{"formula": "cubic AlSb", "case": "Sb_Al center, in the growth limit that most favours this defect", "xc": "r²SCAN+rVV10 with HSE06 band edges", "formation energy with the Fermi level at midgap [eV]": 1.50}
{"formula": "Ba5Au2In(001) surface", "sg": "I4/mcm", "case": "In-terminated, with 2 Ba beneath and, on the other side, terminated by 2 Ba, with BaAu2 beneath", "xc": "r2SCAN", "average surface formation energy [J m-2]": 0.47, "isotropic part of the mean tensile surface stress [N/m]": -0.1}
{"formula": "Al2S3", "sg": "I41/amd", "case": "S on Al's site, site 16h at 0 0.02 0.67", "xc": "DD-RSH-CAM", "donor level (+/0) above E_v [eV]": 1.16, "donor level (+/0) below E_c [eV]": 1.91, "acceptor level (0/-) above E_v [eV]": 1.52, "acceptor level (0/-) below E_c [eV]": 1.55}
{"formula": "MgAl2S4(0001) surface", "sg": "R-3m", "case": "S-terminated, with Al beneath, from the bulk band edges", "xc": "HSE06", "ionization energy [eV]": 5.95}
{"formula": "Bi2Mo3O12", "sg": "P21/c", "case": "Bi on Mo's site, site 4e at 0.04 0.61 0.42", "xc": "r²SCAN with HSE06 band edges", "ZPL (e⁻ capture at q = 0) [eV]": 2.78, "structural relaxation energy after a defect of charge 0 captures an electron [eV]": 0.98, "mean phonon energy ħω for electron capture at q = 0 [meV]": 47, "lower-bound Huang-Rhys factor for capture of an electron by the defect with charge 0": 20.8, "classical electron capture barrier for charge state 0 [eV]": 0.82, "photoluminescence peak energy for radiative recombination of a conduction-band electron with the defect in charge state 0 [eV]": 1.80}
{"formula": "WSeS", "sg": "P-3m1", "case": "S and Se on each other's sites, charge: 0", "xc": "r²SCAN+rVV10", "formation energy of a pair of neighbouring anti-site defects [eV]": -0.10}
{"formula": "MnFe5(001) surface", "sg": "Amm2", "case": "Mn-terminated, with Fe beneath", "xc": "r2SCAN", "work function Φ [eV]": 4.03}
{"formula": "La2CrN4(100) surface", "sg": "Pnma", "case": "La-terminated, with 2 N, N, Cr and LaN beneath, from the bulk band edges", "xc": "HSE06", "E_vac − E_CBM [eV]": 2.15}
{"formula": "Sr2CdI6", "sg": "P-31m", "xc": "r²SCAN+rVV10", "theoretical E_g [eV]": 2.85}
{"formula": "(TaxNb1−x)2Se3 (x = 0.75)", "sg": "P2_1/m", "case": "statistically disordered mixed crystal", "xc": "r2SCAN", "energy of mixing [meV/atom]": -8.9, "regular solution parameter Ω [eV per shared site]": -0.119, "volumetric mass density [g cm⁻³]": 8.97, "excess volume relative to Vegard's law [%]": 0.6}
{"formula": "FexCd1−xPt (x = 0.25)", "sg": "P4/mmm", "case": "statistically disordered mixed crystal", "xc": "r2SCAN", "cell volume per atom [Å3/atom]": 16.3}
{"formula": "TaFe2", "sg": "P63/mmc", "case": "(10-10) surface, ending in half a plane of Fe over 2 Fe and Ta2Fe", "xc": "r2SCAN", "surface formation energy [J m-2]": 2.91}